{"formula": "WTaMoNi5", "sg": "Cm, #8", "xc": "PBEsol", "mean distance d_avg of the 12 nearest atoms from the Ni site [Å]": 2.596}